Calculated properties

[PBEsol ΔSCF on r2SCAN+rVV10 geometries] clean (111) facet of bixbyite-structured Y₂O₃, C atom (in C2H5S; bonded to 2 H, C and S) of reacted EtSH (split into C2H5S (on Y) and H (on O)), surface concentration Γ = 0.52 nm⁻² (remark: not checked against measurements; other products may be lower): carbon 1s core-level binding energy shift relative to C with 2 H, C and S neighbours in gaseous EtSH = -1.40 eV
[PBEsol ΔSCF on r2SCAN+rVV10 geometries] bare β-Si3N4(0001), C atom (in C2H5Ga; bonded to 3 H and C) of reacted GaEt3 (split into C2H5Ga (on N) and 2 × C2H5 (on Si)), coverage 0.67 per nm² (remark: not checked against measurements; the surface is metastable, as it has a lower form; other products may be lower): C 1s BE shift from TEGa vapor (reference atom: C bonded to 3 H and C) = 0.84 eV
[HSE06 ΔSCF on r2SCAN+rVV10 geometries] clean α-Al₂O₃(0001) slab, C atom (in C8H24N4Ta; bonded to 3 H and N; one of 8 alike) of reacted Ta(NMe2)5 (split into C8H24N4Ta (on Al and O) and C2H6N (on Al)), surface concentration Γ = 0.73 nm⁻² (remark: not checked against measurements; other products may be lower): ΔBE(C 1s) referenced to C with 3 H neighbors and one N neighbor in gaseous Ta(NMe2)5 = 0.28 eV
[HSE06 ΔSCF on r2SCAN+rVV10 geometries] α-cristobalite SiO2(101) with 4.9 single silanols per nm², C atom (in C12H14Hf; bonded to 3 C and Hf; one of 2 alike) of the adsorbed product of the step O-Hf(MeCp)2(OMe)* + H → O-Hf(MeCp)2* + MeOH (earlier: Hf(MeCp)2Me(OMe) binds at O-H and loses Me as CH4), coverage 0.61 per nm² (remark: not checked against measurements; the product may have lower forms): core-level C 1s binding-energy shift (relative to C bonded to 3 C and Hf in gaseous Hf(MeCp)2Me(OMe)) = 0.01 eV
[r2SCAN ΔSCF on r2SCAN+rVV10 geometries] bare Mo(110), C atom (bonded to H and 2 C, and to Mo of the surface; C-C 1.43 to 1.45 Å, C-surface Mo 2.20 Å; one of 2 alike) of intact adsorbed SiPh(OMe)3, coverage 0.65 per nm² (remark: not checked against measurements): core-level C 1s binding-energy shift (relative to C bonded to H and 2 C in gaseous SiPh(OMe)3, C-C 1.39 Å, the lower in binding energy of 2 such, after adding the adsorbate-free surface's work function) = -1.56 eV, initial-state part of the C 1s shift (relative to C bonded to H and 2 C in gaseous SiPh(OMe)3, C-C 1.39 Å, the lower in binding energy of 2 such, after adding the adsorbate-free surface's work function) = 1.20 eV, final-state (screening) part of the C 1s shift (relative to C bonded to H and 2 C in gaseous SiPh(OMe)3, C-C 1.39 Å, the lower in binding energy of 2 such, after adding the adsorbate-free surface's work function) = -2.76 eV
[HSE06 ΔSCF on r2SCAN+rVV10 geometries] HfO₂(-111) (monoclinic, hydroxylated, 2.3 terminal OH nm⁻² + 2.3 bridging OH nm⁻²), C atom (in C5CrO5; bonded to O and Cr; C-O 1.14 Å, C-Cr 1.93 Å; one of 4 alike) of the adsorbed product of the step Cr(CO)6 → Cr(CO)5* + CO, surface concentration Γ = 0.76 nm⁻² (remark: not checked against measurements; the product may have lower forms; less sure, as electrons probably drifted into a level that the hole pulls down): C 1s binding energy shift relative to C bonded to O and Cr in gas-phase Cr(CO)₆ = -1.10 eV
[PBEsol ΔSCF on r2SCAN+rVV10 geometries] W(110), with half a layer of O in threefold hollows (2×1), C atom (in C6H14N; bonded to H, N and 2 C; C-N 1.51 Å, C-C 1.53 Å) of the adsorbed product of the step SiH3(NiPr2) → SiH3* + NiPr2*, coverage 0.88 per nm² (remark: not checked against measurements; the product may have lower forms): core-level C 1s binding-energy shift (relative to C bonded to H, N and 2 C in gaseous SiH3(NiPr2), after adding the adsorbate-free surface's work function) = -1.25 eV
[HSE06 ΔSCF on r2SCAN geometries] monoclinic ZrO₂, substitutional C impurity at the O site complexed with a substitutional La impurity at the Zr site (C_O–La_Zr), charge +3, on the O site with 3 Zr at 2.05 to 2.16 Å, atom: C with 2 O at 1.31 to 1.32 Å and 2 Zr at 2.47 to 2.62 Å, part of the defect (remark: such values missed their lab check): C 1s core-level binding energy shift relative to interstitial C in charge state +4 = -3.35 eV